Calculations on RuCd₂Li₃O₆ (C2/m) with r2SCAN yield an electron effective mass along the b axis of 1.1 m0 and an electron mass parallel to the a-axis of 3.6 m0. With r2SCAN+rVV10, we obtain for U₂PaK₂Se₆ (C2/m) an electron effective mass along the b axis of 0.60 m0, an electron m* at 4° relative to the a axis of 0.66 m0 and a conduction-band effective mass at 4° from the normal to the (001) plane of 1.2 m0. With r2SCAN+U+rVV10, we obtain for Ti₆CBr₁₂ (P1̄) an electron m* at 6° relative to the a axis of 17 m0. Calculations on Na3AlCr2S6 (C2/m) with r2SCAN yield an electron m* at 18° relative to the a axis of 1.2 m0, an electron effective mass along the b axis of 1.3 m0 and a conduction-band effective mass at 18° from the normal to the (001) plane of 2.6 m0. With r2SCAN+rVV10, we obtain for Ba6BiSb2As (P21/c) an effective mass m_n* for electrons 6° away from [101̄] of 0.25 m0 and an electron effective mass perpendicular to that direction of 0.29 m0. With r2SCAN+rVV10, we obtain for digallium trisulfide (Cmc2₁) a c-axis electron effective mass of 0.47 m0, an electron mass parallel to the a-axis of 0.61 m0 and an electron effective mass along the b axis of 0.64 m0. Calculations on C₂₄H₂₈F₁₀N₂O₆ (P1̄) with r2SCAN+rVV10 yield an electron effective mass at 6° from the b axis of 1.4 m0, an effective mass m_n* for electrons 29° away from [110] of 1.5 m0 and a conduction-band effective mass at 6° from the normal to the (001) plane of 10 m0. Calculations on YInO3 (Pnma) with r2SCAN yield an electron mass parallel to the a-axis of 0.38 m0, a c-axis electron effective mass of 0.40 m0 and an electron effective mass along the b axis of 0.42 m0. Calculations on cadmium metastannate (Pnma) with r2SCAN yield an electron effective mass along the b axis of 0.19 m0, an electron mass parallel to the a-axis of 0.20 m0 and a c-axis electron effective mass of 0.20 m0. Calculations on NdCsO₂ (P6₃/mmc) with r2SCAN yield an in-plane electron effective mass m*_ab of 0.47 m0 and a c-axis electron effective mass of 0.67 m0. Calculations on Ta₂BaRb₂O₇ (I4/mmm) with r2SCAN yield an in-plane electron effective mass m*_ab of 0.32 m0. Calculations on CsSnI2Br perovskite (P4/mmm) with r2SCAN+rVV10 yield an in-plane electron effective mass m*_ab of 0.12 m0 and a c-axis electron effective mass of 0.92 m0. With r2SCAN+rVV10, we obtain for HgLi₃Na₃Br₈ (R3̄m) an in-plane electron effective mass m*_ab of 0.40 m0 and a c-axis electron effective mass of 0.53 m0. Calculations on C₁₀H₁₇N₃O₆ (P1̄) with r2SCAN+rVV10 yield an effective mass of electrons at an angle of 4° to the crystallographic c axis of 5.1 m0, an electron m* at 20° relative to the a axis of 16 m0 and a m_e* at 15° from the (010) plane normal of 31 m0. With r2SCAN, we obtain for IrPdSr₃O₆ (C2/c) an effective mass m_n* for electrons 25° away from [101̄] of 14 m0, an electron effective mass along the b axis of 28 m0 and an effective mass m_n* for electrons 6° away from [101] of 31 m0. Calculations on BeK₂Cs₂As₂ (R3̄m) with r2SCAN+rVV10 yield an in-plane electron effective mass m*_ab of 0.40 m0 and a c-axis electron effective mass of 0.30 m0.